DFT results

Task: estimate the HSE06 result for interstitial O2 in a-InGaZnO with In:Ga:Zn = 3:2:1 (site beside a cavity, triplet O2 when q = 0, no metal–O bond at either end) (remark: a learned potential made the glass; not checked against measurements, and a related check on crystals missed; one site in one model; includes a lasting rearrangement of the glass).
Answer: transition level ε(0/-2) measured down from the CBM 0.03 eV and transition level ε(-1/-2) measured down from the CBM 0.29 eV

Q: What does r2SCAN give for a-Ga-Zn-O (Ga:Zn = 5:1) containing an H_i defect (N = 174 atoms, sample 8) (remark: a learned potential made the glass; not checked against measurements; the RPA puts such levels lower in energy)?
A: The (+1/-1) transition level below the conduction band minimum (most stable site for each charge state, hydride only for charge -1) is -0.43 eV and the trap depth below EC of the (+1/-1) level, with the energetically preferred site taken for each charge is -0.35 eV.

Q: What does r2SCAN+rVV10 give for lone W atom on a substrate-free pristine 1H-MoSe2 single layer (remark: not checked against measurements; the top is a crossing of two electronic states; a trap on the path costs more to leave; assumes that the spin changes freely)?
A: The energy barrier for passing through the monolayer from the landing site is 0.26 eV.

Task: estimate the rev-vdW-DF2 result for 2-atom Au cluster on α-SiO2(101) (cristobalite) with a surface F density of 4.9 nm⁻² (non-reacted adsorption configuration) (remark: the same calculation in r2SCAN+rVV10 missed its lab check).
Answer: energy of the heaped or upright form less the flat-lying form -0.08 eV

Q: What does B3LYP-D4/C-PCM give for the reaction in water in which HO2⁻ oxidizes the Ge–Si bond of Ge(OSiH3)3-SiH3 (a molecular model of SiGe underneath its native oxide) (3 more waters included explicitly, 1 mol dm⁻³ etchant, oxidation proceeds stepwise) (remark: this method missed its lab check; another path, with a much lower barrier, may be taken instead; ωB97M-V's barriers for Ge and SiGe are far above those from measured etch rates)?
A: The rise in G at 25 °C evaluated between the same two points as the ωB97M-V barrier is 36.7 kJ/mol.

Task: estimate the PBE0-D3(BJ) on r2SCAN+rVV10 geometries result for the reaction Hf-O + H2O → Hf-OH + H-O of one molecule with one Hf-O bond in amorphous HfSiO4 (at one 2.1 Å bond picked for a low transition state, with the attacked Hf bonded to 5 O, and the leaving O to 3 Hf at angles of 97° and 108° to the bond) (remark: barely checked against measurements; a learned potential made the glass; probably about 0.2 eV too low, to judge by coupled cluster on molecules; the search is unsure in glasses with a metal; the attacked bond doesn't fully break).
Answer: transition-state energy relative to the gas-phase molecule and pristine glass -0.65 eV and ΔE‡ relative to the molecule's lowest minimum beside the bond 0.48 eV

Q: What does harmonic transition-state theory on RPBE//rev-vdW-DF2 give for the reaction Al(N(CH3)2)3* → Al(N(CH3)2)2* + N(CH3)2* on Al/Rh-terminated RhAl(110) precovered with 12.4 F per nm² (in-plane cell area 1.77 nm²) (remark: the layer has a lower arrangement that the search missed; the surface itself rearranges; the layer rearranges into a lower form than its reference; may include a further rebuilding of the surface; may be too fast, as any rise to the separated fragments isn't counted)?
A: The log10 of the reactive sticking probability at 300 °C, assuming no blocking by the layer is -7.6.

Q: What does r2SCAN-D4//ωB97X-D3(BJ) give for gas-phase dissociative attachment (e + GeH3(CF3) → CF3 + GeH3⁻) (remark: not checked against measurements)?
A: The reaction threshold energy from thermochemistry at 0 K is 1.44 eV.